Simulation summary

NaSrBrCl2 (P63mc) was studied in DFT (r2SCAN), where its magnetic moment per atom equals 0.00 Bohr magnetons per atom.
cubic Na3SbSe4 (I-43m) was studied in r²SCAN+rVV10, where its crystallographic density D_x equals 4.11 g/cm³, its ΔE vs. competing phases equals -3 meV atom⁻¹ and its cohesive energy equals 3.00 eV/atom.
orthorhombic Na2Ti2Si2O9 (Pbcn, no. 60) was studied in hybrid DFT (HSE06), where its theoretical E_g^dir equals 5.19 eV, its crystallographic density D_x equals 3.44 g/cm³ and its ΔE vs. competing phases equals -13 meV atom⁻¹. In experiments on it, the density is 3.46 g/cm³ (ramsayite, single crystal, natural mineral).
Within DFT (r2SCAN), cubic Cr3As (Pm-3n, no. 223) is found to have a magnetic moment per atom of 0.00 Bohr magnetons per atom.
tetragonal MgRhH (P4/mmm, no. 123) was studied in r²SCAN+rVV10, where its crystallographic density D_x equals 6.51 g/cm³, its ΔE vs. competing phases equals 13 meV atom⁻¹, its cohesive energy equals 3.77 eV/atom and its N(E_F) equals 0.24 per eV per atom.
Within r²SCAN+rVV10, orthorhombic Rb2P3 (Fmmm, no. 69) is found to have a formation energy of -0.57 eV/atom.
Within DFT (r2SCAN), tetragonal RbCd2As2H (I4mm, no. 107) is found to have a theoretical Kane parameter E_p for the transition across the lowest direct bandgap of 4.24 eV and a theoretical blueshift of the optical absorption onset from the electronic band gap of 0.21 eV.
tetragonal LiBO2 (gap: HSE06, wavelength: 589, thickness: 500) was studied in an independent-particle absorption spectrum (r²SCAN, shifted to HSE06's gap), where its theoretical blueshift of the optical absorption onset from the electronic band gap equals 1.09 eV, its n(589 nm) equals 1.66 and its birefringence (λ = 589 nm) equals 0.010.
Within G0W0 with spin-orbit coupling, CdSiP2 chalcopyrite is found to have a theoretical band gap of 2.15 eV. In experiments on it, the band gap is 2.2 eV (chalcopyrite, 0 K).
Within a calculation of effective masses (r²SCAN on HSE06's structure, without spin-orbit coupling), tetragonal K2AgPdCl5 (P4/mmm, no. 123) is found to have a direction-averaged hole mass of 0.62 m_0, an electron DOS mass of 0.51 m_0, a minimum directional electron effective mass of 0.51 m_0, an effective electron mass m_n* in the direction of largest mass of 0.53 m_0, a splitting between the lowest and next conduction bands at the conduction band minimum of 4.25 eV and a hole DOS mass of 1.23 m_0.
tetragonal Ta2WRu (P4/mmm, no. 123) was studied in DFT (PBEsol), where its 300 K nanowire resistivity for a square cross section 8 nm on a side equals 32.1 μΩ cm.
Within r²SCAN+rVV10, orthorhombic K2SiP2 (Ibam, no. 72) is found to have a theoretical band gap of 1.49 eV.
tetragonal KNaMgP (P4/nmm, no. 129) was studied in r²SCAN+rVV10, where its formation energy equals -0.57 eV/atom.
Within DFT (r2SCAN), Nb5Pd4P4 (I4/m) is found to have a formation energy of -0.82 eV/atom.
monoclinic BiSiBr5 (P21/m, no. 11) was studied in r²SCAN+D4, where its formation energy equals -0.74 eV/atom.
Within DFT (r2SCAN), cubic antiperovskite Ni3CuN is found to have a magnetic moment per atom of 0.20 Bohr magnetons per atom.